DFT results

| crystal | space group | system | theory | strain normal to the (0001) plane [%] |
|---|---|---|---|---|
| Li2PtOsO6 | R-3 | -1% biaxial strain in the (0001) plane | PBE | 0.984 |
| AuAgB₂C₂ | P-3m1 | -2% biaxial strain in the (0001) plane | rev-vdW-DF2 | 1.702 |